Calculated properties

o-hafnium dioxide (space group Pca2_1), v(O)-H(i) complex, charge state +1, 3-fold coordinated O site, C1 symmetry
functional: RPBE at r2SCAN's lattice
remark: the H fills the vacancy
shortest H–Hf bond length at the defect: 2.094 Å